Simulation summary

PET-OMat-S+D3(BJ) (machine-learned potential) predicts that KCaI₂Br in Cmcm has a transverse wave speed c_T in a polycrystalline solid of 1.587 km s⁻¹ and a θ_D from elastic constants of 158.8 K.

PBEsol gives Li2Cu2SeTe in P-6m2 (remark: without LO-TO splitting) a highest phonon wavenumber at q = 0 (without LO–TO splitting) of 318 cm^-1.

HSE06 gives Zr₃In in P6₃/mmc (on the lattice of Ti3In) a calculated E_g of 0.00 eV.

r2SCAN gives VRu₃ in Pm-3m a crystallographic density D_x of 10.93 g cm⁻³, a mean nearest-neighbour distance of 2.670 Å, an a-axis lattice constant of 3.776 Å and a mean distance d_avg of the 12 nearest atoms from the Ru site of 2.670 Å.

PBEsol gives RaBaSe₂ in R-3m (on the lattice of RaSrSe2) a calculated E_g of 1.79 eV.

HSE12s predicts that Cd3ZnSe4 in R3m has a calculated E_g of 1.67 eV.

B3LYP predicts that CsNaH2 in R3m has a volume of 23.2 Å³/atom.

vdW-DF-cx predicts that Zr₆CN₅ in P-3m1 (on the lattice of Ti6CN5) has a N(E) within ~0.4 eV of E_F of 0.241 states/eV per atom.

rSCAN predicts that K₂Ga₂GeO₆ in C2/m (at 9 GPa) has a calculated E_g of 4.58 eV.

PBEsol predicts that AlBN₂ in R3m (remark: without LO-TO splitting) has a highest phonon wavenumber at q = 0 (without LO–TO splitting) of 1022 cm^-1.

r2SCAN gives LuAlNb₂O₈ in Cm a ΔH_f of -3.15 eV/atom.

SevenNet-l3i5 (machine-learned potential) gives Ni5AuSn6 in R-3 (-2.25% biaxial strain in the (0001) plane) a lowest zone-center optical phonon frequency (negative if imaginary) of 48.70 cm^-1.

HSE06 predicts that SnPb₄SeTe₄ in C2/m (+1% uniaxial strain along [001]) has a volume of 33.1 Å³/atom.

SCAN+rVV10 gives Cs₂AuI in R3m a ΔH_f of -1.10 eV/atom.

SCAN gives Heusler Co₂FeIn in Fm-3m a magnetic moment of 1.39 μB/atom.

LDA gives KYO₂ in P6₃/mmc a static dielectric constant of 12.9.